Computed values

[HSE06] Si dangling bond with mixed back-bonding (two O, one Si) near SiO2-covered Si(110), 1.4 Å into the amorphous SiO2 from interface 1, total charge 0, reaction: Si-H + NH3 → Si-NH2 + H2 (remark: one path at one site in one model; an end point may not be fully relaxed; the path dips below its start; not checked against measurements): ΔEIS relative to a lone neutral passivated DB and NH3 gas = 1.08 eV
[HISS] Si_3≡Si• centre near the interface of SiO2 on Si0.75Ge0.25(001) strained to Si, 0.8 Å into the Si0.75Ge0.25 from interface 2, total charge 0, reaction: Si-H + NH3 → Si-NH2 + H2 (remark: one path at one site in one model; not checked against measurements): ΔEIS relative to a lone neutral passivated DB and NH3 gas = 0.75 eV, transition state (TS) energy with the non-interacting neutral passivated defect and NH3 gas molecule as the reference = 1.90 eV, EFS relative to isolated neutral passivated site + NH3(g) = 0.85 eV